Computed values

CaBSiN (No. 129) / GGA-PBEsol / formation energy: -0.7 eV per atom
ordered In0.5Ga0.5Te (No. 164) / DFT-LDA (remark: doubtful: it includes the strain energy of another functional's geometry) / formation energy: -0.3 eV per atom
ordered Ge0.5Si0.5O2 (No. 44) / GGA-PBEsol / formation energy: -2.2 eV per atom
CrLiAsCl (No. 156) / GGA-PBE / formation energy: -0.7 eV per atom
TiSiC2 (P63mc) / revPBE (remark: doubtful: it includes the strain energy of another functional's geometry) / formation energy: -0.1 eV per atom
Mn4Co3O6F6 (No. 217) / PBE+U / formation energy: -1.9 eV per atom
Fe4V2O9 (P21/c) / PBE+U / formation energy: -1.8 eV per atom
Ti4Sn2CN (P-3m1) / PET-OMat-S (machine-learned potential) / formation energy: -0.9 eV per atom
PdPtZn2 (P4/mmm) / GGA-PBE / formation energy: -0.5 eV per atom
LiAsNF (No. 160) / DFT-LDA (remark: doubtful: it includes the strain energy of another functional's geometry) / formation energy: -1.3 eV per atom
Al7Rh3MoW (No. 149) / GGA-PBEsol (remark: doubtful: it includes the strain energy of another functional's geometry) / formation energy: -0.3 eV per atom
NbBi (I41md) / PW91 / formation energy: 0.3 eV per atom
PdPtSbAs (P3m1) / GGA-PBEsol (remark: doubtful: it includes the strain energy of another functional's geometry) / formation energy: -0.3 eV per atom
NbLi3S4 (No. 215) / PET-OMat-S (machine-learned potential) / formation energy: -1.2 eV per atom
Nb2S5 (No. 25) / MACE-MPA-0 (machine-learned potential) / formation energy: -0.6 eV per atom
Sn3Si5 (Amm2) / DFT-LDA / formation energy: 0.1 eV per atom
AlGaPbTe4 (No. 23) / DFT-LDA (remark: doubtful: it includes the strain energy of another functional's geometry) / formation energy: -0.3 eV per atom
ZrGeTe4 (Cmc21) / vdW-DF-C09 (remark: doubtful: it includes the strain energy of another functional's geometry) / formation energy: -0.5 eV per atom
LuNi5 (P6/mmm) / GGA-PBEsol / formation energy: -0.3 eV per atom
AgRbF3 (No. 221), started as I4/mcm / r2SCAN meta-GGA / formation energy: -2.1 eV per atom
ordered Hf0.375Ti0.625N (No. 10) / DFT-LDA (remark: doubtful: it includes the strain energy of another functional's geometry) / formation energy: -2.1 eV per atom
Ti2NbHfO8 (No. 65) / GGA-PBEsol / formation energy: -3.1 eV per atom
Cd2SnSeTe2 (No. 164) / PET-OMat-S (machine-learned potential) / formation energy: -0.3 eV per atom
SnCuO2 (No. 99) / vdW-DF-cx (remark: doubtful: it relaxed to a cell whose proportions differ from the given one's by over 8%) / formation energy: -1.0 eV per atom